Simulation summary

Al2 S1 Se1 Te1 [P1], ordering with P1 symmetry, 62% of pairs unlike by DFT-r2SCAN → onset of strong absorption (10 per μm) 3.545 eV, reflectance at 589 nm 20.19 %, refractive index at 589 nm 2.632, extinction coefficient at 589 nm 0.000, refractive index at 193 nm 2.169, extinction coefficient at 193 nm 2.061
C1 S2 [Cmce], under 0.5 GPa pressure by DD-r²SCANH → onset of strong absorption (10 per μm) 5.431 eV, reflectance at 589 nm 11.72 %, refractive index at 589 nm 2.042, extinction coefficient at 589 nm 0.000, refractive index at 193 nm 2.471, extinction coefficient at 193 nm 2.836
chalcopyrite MgSiP2, -0.5% axial strain in the [100] direction by DFT-HSE06 → onset of strong absorption (10 per μm) 3.554 eV, reflectance at 589 nm 23.87 %, refractive index at 589 nm 2.911, extinction coefficient at 589 nm 0.000, refractive index at 193 nm 2.325, extinction coefficient at 193 nm 2.644
α-quartz SiO2 [P3221] by DD-RSH-CAM → onset of strong absorption (10 per μm) 12.43 eV, reflectance at 589 nm 3.150 %, refractive index at 589 nm 1.432, extinction coefficient at 589 nm 0.000, refractive index at 193 nm 1.478, extinction coefficient at 193 nm 0.000; vs observed: refractive index = 1.54 (quartz, at 633 nm)
Ag1 Ba1 O4 P1 [I-4] by DFT-HSE06 → onset of strong absorption (10 per μm) 7.145 eV, reflectance at 589 nm 5.163 %, refractive index at 589 nm 1.588, extinction coefficient at 589 nm 0.000, refractive index at 193 nm 1.790, extinction coefficient at 193 nm 0.094
Ba2BiSbO6 [R-3], +1% biaxial strain in the (0001) plane, other dimensions held by DFT-HSE06 → onset of strong absorption (10 per μm) 3.922 eV, reflectance at 589 nm 13.34 %, refractive index at 589 nm 2.151, extinction coefficient at 589 nm 0.000, refractive index at 193 nm 1.933, extinction coefficient at 193 nm 0.828
6H-SiC by SCAN → onset of strong absorption (10 per μm) 5.052 eV, reflectance at 589 nm 20.48 %, refractive index at 589 nm 2.653, extinction coefficient at 589 nm 0.000, refractive index at 193 nm 3.969, extinction coefficient at 193 nm 1.232; vs observed: refractive index = 2.67 (α, 6H)
Ca2Ga2O5 [Ima2], +2.4% uniaxial strain along [010], other dimensions held by HSEsol → onset of strong absorption (10 per μm) 5.307 eV, reflectance at 589 nm 9.067 %, refractive index at 589 nm 1.862, extinction coefficient at 589 nm 0.000, refractive index at 193 nm 2.162, extinction coefficient at 193 nm 0.295
Ag1 S3 Sn1 Tl1 [Cmcm] by MS-B86bl → onset of strong absorption (10 per μm) 1.582 eV, reflectance at 589 nm 37.95 %, refractive index at 589 nm 4.097, extinction coefficient at 589 nm 0.658, refractive index at 193 nm 1.523, extinction coefficient at 193 nm 1.574
β-MoSi2 by DFT-HSE06 → onset of strong absorption (10 per μm) 1.702 eV, reflectance at 589 nm 52.74 %, refractive index at 589 nm 5.997, extinction coefficient at 589 nm 1.342, refractive index at 193 nm 2.785, extinction coefficient at 193 nm 3.825; vs observed: MoSi2 (C11b, I4/mmm): refractive index = 3.684 (single crystal, at 400 nm, in the basal plane, ellipsometry)
Ag2 Cd1 Se4 Si1 [Pmn21] by evGW0@PBEsol → onset of strong absorption (10 per μm) 2.984 eV, reflectance at 589 nm 22.73 %, refractive index at 589 nm 2.808, extinction coefficient at 589 nm 0.184, refractive index at 193 nm 2.233, extinction coefficient at 193 nm 1.647
PtC2O4 [P21/c] by evGW@r²SCAN → onset of strong absorption (10 per μm) 4.705 eV, reflectance at 589 nm 9.535 %, refractive index at 589 nm 1.893, extinction coefficient at 589 nm 0.000, refractive index at 193 nm 1.555, extinction coefficient at 193 nm 0.172
As4Se2S3 [C2/c], -1.2% uniaxial strain along [100] by r²SCAN+D3(BJ) → onset of strong absorption (10 per μm) 1.761 eV, reflectance at 589 nm 35.63 %, refractive index at 589 nm 3.722, refractive index at 193 nm 1.966, extinction coefficient at 193 nm 1.783
chalcopyrite MgGeP2 by DFT-HSE06 → onset of strong absorption (10 per μm) 3.061 eV, reflectance at 589 nm 25.68 %, refractive index at 589 nm 3.055, extinction coefficient at 589 nm 0.000, refractive index at 193 nm 2.132, extinction coefficient at 193 nm 2.414
Br1 C1 N1 [I4mm], under 2 GPa pressure by r²SCAN+D3(BJ) → onset of strong absorption (10 per μm) 6.097 eV, reflectance at 589 nm 8.312 %, refractive index at 589 nm 1.810, extinction coefficient at 589 nm 0.000, refractive index at 193 nm 3.383, extinction coefficient at 193 nm 1.132
CdSe [I-43m] by DFT-PBEsol → onset of strong absorption (10 per μm) 2.316 eV, reflectance at 589 nm 22.10 %, refractive index at 589 nm 2.709, extinction coefficient at 589 nm 0.392, refractive index at 193 nm 1.959, extinction coefficient at 193 nm 1.685; vs observed: CdSe (P63mc): refractive index = 2.4 (at 4300 nm)